First-principles data

A Cl atom (bonded to 3 Ta of the surface) of reacted HCl (split into Cl (on Ta) and H (on Ta)) on bare Ta(110) slab (adsorption density 0.81 nm⁻²) was studied in r²SCAN+rVV10 (remark: other products may be lower), where its shortest Cl–Ta bond length to the surface equals 2.53 angstrom, its largest Cl(adsorbate)–Ta(surface) bond distance equals 2.70 angstrom and its vertical distance above the highest heavy atom of the adsorbate-free surface equals 1.8 angstrom.